compound, space group, case, theory, remark, calculated band gap [eV], measured
Al4TeSe2S, P3m1, -, PBE0@PBE, -, 1.9, -
cadmium manganese oxide (CdMnO2), R-3m, "(0001) plane strained biaxially by +2.4%, remaining dimensions unchanged", DFT-r2SCAN, -, 0.0, -
calcium lanthanum gallium oxide (CaLaGaO4), I4mm, -, DFT-PBEsol, -, 3.4, -
strontium zirconium titanium oxide (Sr2ZrTiO6), P4mm, -, DFT-PBEsol, -, 1.9, -
zinc-blende SiGe, -, -, DFT-r2SCAN, -, 0.8, "Si0.5Ge0.5 (alloy, amorphous): optical gap = 1.43 eV (film, hydrogenated a-Si,Ge:H, about 50 at.% Ge, magnetron sputtered, Tauc plot)"
TiSi3O8, R-3m, "biaxial ε∥ = -2.25%, (11-20) plane", DFT-PBEsol, -, 4.4, -
Pt5S7Se3, P3m1, -, HSE06@PBE, "doubtful: the k-points may have missed a band edge, or a crossing of bands", 0.3, -
ZrPN3, Amm2, -, DFT-HSE06, -, 1.5, -